Crystal	Space group	System	Method	Remark	Result
TlNaO2	R-3m	n-type carriers	HSE06+SOC	-	(S²σ/τ)_max at T = 300 K 2.2 ×10¹⁰ W/(m K² s); (S²σ/τ)_max at T = 600 K 5.9 ×10¹⁰ W/(m K² s); (S²σ/τ)_max at T = 900 K 11 ×10¹⁰ W/(m K² s)
α-RuP4	P21/c	holes	r2SCAN+SOC	The undoped crystal's own electrons and holes change the coefficient by 10 μV/K or more up to 10¹⁹ per cm³ at 900 K, and the second set's often at heavier doping and lower temperature too. Those values hang on the gap, and on giving electrons and holes the same relaxation time. r2SCAN usually makes a gap too narrow. HSE06 gives these bands a gap of 1.49 eV	(S²σ/τ)_max at T = 300 K 28 ×10¹⁰ W/(m K² s); (S²σ/τ)_max at T = 600 K 61 ×10¹⁰ W/(m K² s); (S²σ/τ)_max at T = 900 K 82 ×10¹⁰ W/(m K² s)
Tl2P2S6	Immm	hole carriers	r2SCAN+SOC	-	(S²σ/τ)_max at T = 300 K 16 ×10¹⁰ W/(m K² s); (S²σ/τ)_max at T = 600 K 29 ×10¹⁰ W/(m K² s); (S²σ/τ)_max at T = 900 K 33 ×10¹⁰ W/(m K² s)
Sc5RbTe8	C2/m	n-type carriers	HSE06+SOC	-	(S²σ/τ)_max at T = 300 K 12 ×10¹⁰ W/(m K² s); (S²σ/τ)_max at T = 600 K 24 ×10¹⁰ W/(m K² s); (S²σ/τ)_max at T = 900 K 34 ×10¹⁰ W/(m K² s)
elpasolite HoKRb2F6	Fm-3m	n-type carriers	HSE	-	(S²σ/τ)_max at T = 300 K 3.1 ×10¹⁰ W/(m K² s); (S²σ/τ)_max at T = 600 K 8.5 ×10¹⁰ W/(m K² s); (S²σ/τ)_max at T = 900 K 15 ×10¹⁰ W/(m K² s)
YBaF5	C2/c	n-type carriers	HSE06+SOC	-	(S²σ/τ)_max at T = 300 K 11 ×10¹⁰ W/(m K² s); (S²σ/τ)_max at T = 600 K 21 ×10¹⁰ W/(m K² s); (S²σ/τ)_max at T = 900 K 27 ×10¹⁰ W/(m K² s)
rock-salt ScP	Fm-3m	holes	HSE06+SOC	-	(S²σ/τ)_max at T = 300 K 0.038 ×10¹⁰ W/(m K² s); (S²σ/τ)_max at T = 600 K 0.21 ×10¹⁰ W/(m K² s); (S²σ/τ)_max at T = 900 K 0.53 ×10¹⁰ W/(m K² s)
Tl2PbZrS4	C2/c	holes	r2SCAN+SOC	The undoped crystal's own electrons and holes change the coefficient by 10 μV/K or more up to 10¹⁸ per cm³ at 900 K, and the second set's often at heavier doping and lower temperature too. Those values hang on the gap, and on giving electrons and holes the same relaxation time. r2SCAN usually makes a gap too narrow. HSE06 gives these bands a gap of 1.19 eV	peak thermoelectric power factor per relaxation time at 300 K for a thermopower magnitude of 100 μV/K or more 2.8 ×10¹⁰ W/(m K² s); peak thermoelectric power factor per relaxation time at 600 K for a thermopower magnitude of 100 μV/K or more 8.9 ×10¹⁰ W/(m K² s); peak thermoelectric power factor per relaxation time at 900 K for a thermopower magnitude of 100 μV/K or more 22 ×10¹⁰ W/(m K² s)
MgSrBaP2	Cmc21	hole carriers	r2SCAN+SOC	-	(S²σ/τ)_max at T = 300 K 8.9 ×10¹⁰ W/(m K² s); (S²σ/τ)_max at T = 600 K 22 ×10¹⁰ W/(m K² s); (S²σ/τ)_max at T = 900 K 33 ×10¹⁰ W/(m K² s)
CdAg2SiTe3S	Cm	n-type carriers	HSE06+SOC	-	peak thermoelectric power factor per relaxation time at 300 K for a thermopower magnitude of 100 μV/K or more 1.5 ×10¹⁰ W/(m K² s); peak thermoelectric power factor per relaxation time at 600 K for a thermopower magnitude of 100 μV/K or more 7.6 ×10¹⁰ W/(m K² s); peak thermoelectric power factor per relaxation time at 900 K for a thermopower magnitude of 100 μV/K or more 24 ×10¹⁰ W/(m K² s)
ReK2H9	P-62m	n-type carriers	r2SCAN+SOC	-	(S²σ/τ)_max at T = 300 K 19 ×10¹⁰ W/(m K² s); (S²σ/τ)_max at T = 600 K 25 ×10¹⁰ W/(m K² s); (S²σ/τ)_max at T = 900 K 24 ×10¹⁰ W/(m K² s)
In2ZnSeS3	P2/m	n-type carriers	HSE06+SOC	-	peak thermoelectric power factor per relaxation time at 300 K for a thermopower magnitude of 100 μV/K or more 1.7 ×10¹⁰ W/(m K² s); peak thermoelectric power factor per relaxation time at 600 K for a thermopower magnitude of 100 μV/K or more 14 ×10¹⁰ W/(m K² s)